bilayer of α-In2Se3-type Ga2Te3 (fourfold side down) in AbBcA BaAcB stacking, site order: bottom to top, uppercase = anion | rev-vdW-DF2 (remark: not checked against measurements; rough, as the gap is nearly or fully closed; a layer's own planes slip at some shifts, so it may keep its form only by symmetry) | valence band edge referenced to the upper vacuum level -5.275 eV | CB edge position vs. top vacuum level -5.341 eV
SnSSe(S-Sn-Se)/SnS2 in AbC AbC stacking, SnSSe on top and its atoms listed from the bottom, atomic planes listed from the bottom, A/B/C for anions, layers strained to share one in-plane unit cell | rev-vdW-DF2 with spin-orbit coupling (remark: not checked against measurements) | VBM at Γ relative to the vacuum level above -5.900 eV | share of the VBM partial charge density in layer 1 from the bottom 0.00 % | share of the VBM partial charge density in layer 2 from the bottom 100 % | conduction band edge at M with respect to the vacuum level above the slab -5.267 eV | proportion of the conduction-band-edge state localised in layer 1 from the bottom 36 % | proportion of the conduction-band-edge state localised in layer 2 from the bottom 64 %
bilayer of GaSe-type GaInSe2 (Se-Ga-In-Se from the bottom) on ZrSe2 in AbC BccB stacking, atomic planes listed from the bottom, A/B/C for anions, layers strained to share one in-plane unit cell | rev-vdW-DF2 (remark: not checked against measurements) | valence band edge referenced to the upper vacuum level -6.095 eV | CB edge position vs. top vacuum level -5.532 eV
untwisted (0°) bilayer of MgBr2 atop SnSe2 with the stacking sequence AbC AbC, atomic planes listed from the bottom, A/B/C for anions, layers strained to share one in-plane unit cell | HSE06 on r2SCAN+rVV10 geometries (remark: not checked against measurements) | VBM energy at 0.25 of the Γ→M path referenced to the vacuum level above -6.446 eV | share of the VBM partial charge density in layer 1 from the bottom 100 % | share of the VBM partial charge density in layer 2 from the bottom 0.00 % | conduction band edge at M with respect to the vacuum level above the slab -4.959 eV | proportion of the conduction-band-edge state localised in layer 1 from the bottom 99 % | proportion of the conduction-band-edge state localised in layer 2 from the bottom 1 %